Task: estimate the DFT-PBEsol result for Pca2₁ ZrO2 with Sc on 3.12% and Nb on 3.12% of the cation sites (zero stress, one Zr30ScNbO64 SQS supercell, coherent switching path through the t-phase) (remark: not checked against measurements).
Answer: switching barrier Eb 40.5 meV per formula unit, energy offset of the reversed-polarization state from the starting state, without dopant migration -0.2 meV per formula unit and switched charge density along c divided by two (Ps) 54.5 μC/cm²